Simulation summary

ZnGaAlSeS2Te (space group P1) by HISS (remark: doubtful) → electron band mass 0.25 m_e
Cu2 Mn1 Se2 Si1 Te2 (space group Fmm2) by r²SCAN → electron band mass 1.02 m_e
Cd4 S1 Se4 Zn1 (space group Imm2) by WC → electron band mass 0.07 m_e
Tl2ZrBr5I (space group I4mm) by TASK → electron band mass 1.97 m_e
Cd4ZnTe5 (space group I-4m2) by TASK → electron band mass 0.13 m_e
Ca2 Mg4 S1 Se5 (space group P-1) by GGA-PBEsol (remark: doubtful) → electron band mass 0.18 m_e
LiCu2SbS4 (space group I-42m) by r²SCAN+SOC → electron band mass 0.15 m_e
Li1 N1 O1 Ti1 (space group Pmmn) by SCAN (remark: doubtful) → electron band mass 0.91 m_e
KLi2P (potassium lithium phosphide) (space group Pmmn) by TASK → electron band mass 0.45 m_e
K3RbF4 (space group Cmmm) by DFT-LDA → electron band mass 0.51 m_e
Ca2 Cl2 S1 (space group P-3m1) by rev-vdW-DF2 → electron band mass 0.67 m_e
O4 Pt1 Si1 (space group I41md) by r²SCAN → electron band mass 0.55 m_e
CaSnTe2 (calcium tin telluride) (space group R-3m) by GGA-PBEsol → electron band mass 0.18 m_e
Al2 As5 In4 P1 (space group P3m1) by DFT-LDA (remark: doubtful: the gap is so narrow that the bands may be inverted) → electron band mass 0.03 m_e
LiNbF6 (lithium niobium fluoride) (space group Fm-3m) by r²SCAN (remark: doubtful) → electron band mass 5.49 m_e
ScInN2 (scandium indium nitride) (space group I41/amd) by r²SCAN → electron band mass 0.22 m_e